Calculated properties

r²SCAN+U gives antimony pentoxide (Sb2O5) [#15] a shear modulus of 89.1 GPa and a modulus of elasticity of 223 GPa.